r2SCAN+rVV10 gives the reaction HfCl4 → HfCl3* + Cl* at a full inhibitor layer of acetic acid (bound by AcOH → C2H3O2* + ½ H2; 7.6 per nm²), less one molecule per cell, on clean Ru(0001) (1.57 nm² cell) (remark: the inhibitors move aside, over an unknown barrier) a Bader charge of the reacting Ru atom at the transition state of 0.05 e, a Bader charge of the reacting Hf atom at the transition state of 2.55 e and a Bader charge of the reacting Cl atom at the transition state of -0.53 e.